## Ti2TaAl in Fm-3m
MACE-MPA-0 (machine-learned potential) results
remark: without LO-TO splitting
highest zone-center phonon frequency: 319 cm⁻¹